First-principles data

- AlRu2Mo, (110)-oriented slab, about 8 Å thick, with Co for the outermost Ru: DFT-PBEsol average nearest-neighbor distance 2.492 angstrom, thickness between the outermost atoms 6.497 angstrom, distance from a substituent to the closest unsubstituted atom of the slab 2.436 angstrom
- Mg4Ca5Sr (P4/mmm, no. 123), substitutional sodium impurity at the calcium site (NaCa) (site 2 of 3), 1 in 20: DFT-PBEsol substitutional energy 0.42 eV
- LaY2In9 (P4/mmm), Zr substituting for Y, 1 in 4: HSE12 D(E) averaged from about 0.4 eV below to about 0.4 eV above E_F 0.346 states/eV per atom
- TiNaCs2Cl6 (Fm-3m, no. 225): DFT (LDA) D(E) averaged from about 0.2 eV below to about 0.2 eV above E_F 0.741 states/eV per atom, spin polarisation in the vicinity of the Fermi level 100 %, largest local magnetic moment (spin contribution) 0.890 Bohr magnetons